Calculated properties

Q: What does r2SCAN ΔSCF on r2SCAN+rVV10 geometries give for an I atom (bonded to Ti, and to 2 Ni of the surface) of intact adsorbed TiI4 on clean NiSi(010) (Pnma setting, b the shortest axis) (areal coverage of 0.89 per square nanometer) (remark: not checked against measurements; the thin slab distorts; the surface is metastable, as it has a lower form; partly dissociated, with a bond stretched by over 18%; at best metastable, as a reacted form is lower)?
A: The core-level I 3d5/2 binding-energy shift (relative to I bonded to Ti in gaseous titanium tetraiodide, after adding the adsorbate-free surface's work function) is -1.94 eV, the initial-state part of the I 3d5/2 shift (relative to I bonded to Ti in gaseous titanium tetraiodide, after adding the adsorbate-free surface's work function) is 0.53 eV and the final-state (screening) part of the I 3d5/2 shift (relative to I bonded to Ti in gaseous titanium tetraiodide, after adding the adsorbate-free surface's work function) is -2.47 eV.